DFT results

Crystal & Theory & Remark & Segregation energy relative to the most stable site in bulk Ir (negative = favourable) [eV] \\
\hline
diffusion of C along the Σ9 (221)[1-10] symmetric tilt grain boundary of fcc Ir & RPBE & the same calculation in r2SCAN missed its lab check & -1.51 \\